With HSE06, we obtain for interstitial O near the interface of amorphous HfO2 on amorphous In3GaZn2O8 (1.0 Å into the amorphous HfO2 from interface 1, bonded to 1 In + 2 O at charge +2, bonded to 1 Hf + 1 In + 1 Zn at charge -2) (remark: one site in one model; a metastable level; this method missed its lab check; includes rebonding) an E − E_V of amorphous In3GaZn2O8 for the vertical -1 → -2 transition of 2.82 eV, an ionic relaxation energy in charge state -2 after a vertical transition from charge state -1 of 1.61 eV, an E − E_V of amorphous In3GaZn2O8 for the vertical -2 → -1 transition of -0.04 eV, an ionic relaxation energy in charge state -1 after a vertical transition from charge state -2 of 1.25 eV and a configuration-coordinate difference ΔQ between the -1 and -2 charge states of 5.8 amu^½ Å.